First-principles data

DFT-r2SCAN run on amorphous-phase InGaZnO4, O atom (bonded to 2 In, 1 Ga and 1 Zn at 1.94 to 2.24 Å), defect-free, quenched sample 1 (remark: such values missed their lab check; a learned potential made the glass) finished: quadrupole coupling C_Q of ¹⁷O = -1.67 MHz, field-gradient asymmetry η = 0.36